DFT results

Compound, Case, Theory, Remark, "Core-level Hf 4f7/2 binding energy (from the vacuum level of the adsorbate-free surface, calibrated to one measured line) [eV]"
bare (001) surface of monoclinic HfO₂, "surface Hf atom (bonded to 5 O, and to F of the adsorbate; 0.9 Å below the adsorbate-free surface's top heavy atom; one of 2 alike) beside reacted XeF2 (split into Xe (on Hf) and 2 × F (on Hf)), coverage 0.95 × 10¹⁴ cm⁻²", r²SCAN ΔSCF on r²SCAN+rVV10 geometries, "its lab check passed, but had no case like this; the surface is metastable, as it has a lower form; its calibration, in a metal, may not carry over; other products may be lower; less sure for a transition metal in a compound", 21.94